First-principles data

Formula & Symmetry & System & Theory & Result \\
\hline
tetragonal Ir2PtNiAl4(110) surface & P4mm & film thickness 6.2 Å & r2SCAN & calculated Eg 0.00 eV \\
Ba2YAg3Bi4 & P-4m2 & neutral Ba vacancy, 30-atom cell & PBEsol & density of electronic states g(E) within roughly 0.4 eV on either side of the Fermi level 0.346 states/eV per atom \\